{"compound": "Ni2CoWMoSi4", "space_group": "C2", "system": "P = 4 GPa", "method": "HSE06", "density of states within about 0.4 eV of the Fermi level [states/eV per atom]": 0.283}
{"compound": "ZnCo8Nb3", "space_group": "P3m1", "method": "AM05", "density of states within about 0.4 eV of the Fermi level [states/eV per atom]": 1.255, "spin polarisation near the Fermi level [%]": -9.92, "largest spin moment on one atom [μB]": 0.703}